1. m-HfO₂ (110) slab in vacuum (P21/c, 8 cation layers), 2 H₂O(ads) per side per cell, cell area 38 Å²: r2SCAN+rVV10 (remark: not checked against measurements) mean bond length of H2O bound to 1 cation (at the surface) 2.23 Å, mean Bader charge of H2O bound to 1 cation (at the surface) 0.02 e
2. a free-standing (011) film of 6 cation layers cut from polar orthorhombic (Pca21) Hf0.5Zr0.5O2, polar axis c, Hf and Zr in alternate planes, with 3 H2O taken up on each face and 1 × (H⁺ taken off on the positive face and H⁺ added on the negative face) per 37 Å² cell: r2SCAN+rVV10 (remark: not checked against measurements) mean bond length of H2O bound to 1 cation (at the polarization's positive face) 2.20 Å, mean Bader charge of H2O bound to 1 cation (at the polarization's positive face) 0.00 e
3. t-ZrO₂ (001) slab in vacuum (P42/nmc, 6 cation layers), Miller indices referred to a 3.6 × 3.6 × 5.2 Å cell, 2 H₂O adsorbed per 26 Å² surface cell on each side: r2SCAN+rVV10 (remark: not checked against measurements; the film left that phase as it relaxed, and what it became depends on the search) mean bond length of H2O bound to 1 cation (at the surface) 2.37 Å, mean Bader charge of H2O bound to 1 cation (at the surface) 0.01 e